Calculations on neutral interstitial hydrogen (Hᵢ) in Cl₆IrLiNa₂ (#146) (40-atom cell, from the pure elements) with LDA (remark: doubtful: it includes the strain energy of another functional's geometry) yield a formation enthalpy of 0.73 eV.
With r2SCAN+D3(BJ), we obtain for a neutral aluminum-on-titanium antisite defect (Al_{Ti}) in AlPt₂SrTi (#119) (25-atom cell, from the pure elements) a formation enthalpy of -0.63 eV.
Calculations on the neutral lithium vacancy (V_{Li}) in DyLiSe₂ (#166) (28-atom cell, from the pure elements) with PBEsol yield a formation enthalpy of 2.74 eV.
With r2SCAN+rVV10, we obtain for the neutral gallium vacancy (V_{Ga}) (site 1 of 4) in AlAs₄Ga₄Sb (#160) (30-atom cell, from the pure elements) (remark: doubtful: it includes the strain energy of another functional's geometry) a formation enthalpy of 3.23 eV.
With HSE06, we obtain for a neutral iridium-on-copper antisite defect (Ir_{Cu}) in CuIr₂Zn₅ (#139) (32-atom cell, from the pure elements) (remark: doubtful: it includes the strain energy of another functional's geometry) a formation enthalpy of -0.06 eV.
Calculations on the neutral indium vacancy (V_{In}) in AgInNi₄ (#216) (24-atom cell, from the pure elements) with r2SCAN (remark: not the ground state; doubtful) yield a formation enthalpy of 2.57 eV.
Calculations on a neutral aluminum-on-antimony antisite defect (Al_{Sb}) (site 1 of 4) in AlAsGa₄Sb₄ (#44) (30-atom cell, from the pure elements) with SOGGA (remark: doubtful: it includes the strain energy of another functional's geometry) yield a formation enthalpy of 2.19 eV.
Calculations on a neutral P interstitial in Ta2O5 (Cmmm) (28-atom cell, from the pure elements) with vdW-DF3-opt1 (remark: doubtful: it includes the strain energy of another functional's geometry) yield a formation enthalpy of 2.68 eV.
Calculations on the neutral arsenic vacancy (V_{As}) (next to 3 B and 1 Ga) in As₂BGa (#156) (36-atom cell, from the pure elements) with r2SCAN+D4 (remark: doubtful) yield a formation enthalpy of 1.54 eV.
With HSE06, we obtain for a neutral W vacancy (6-fold site) in TaW2MoAs6 (Cm) (30-atom cell, from the pure elements) (remark: doubtful: it includes the strain energy of another functional's geometry) a formation enthalpy of 2.18 eV.
Calculations on a neutral In interstitial in InGa2AlS6 (C2/c) (40-atom cell, from the pure elements) with r2SCAN+D3(BJ)-ATM yield a formation enthalpy of 2.50 eV.
With r2SCAN+rVV10, we obtain for a neutral magnesium-on-titanium antisite defect (Mg_{Ti}) (site 3 of 3) in MgNi₆Ti₅ (#12) (24-atom cell, from the pure elements) (remark: doubtful: it includes the strain energy of another functional's geometry) a formation enthalpy of -0.12 eV.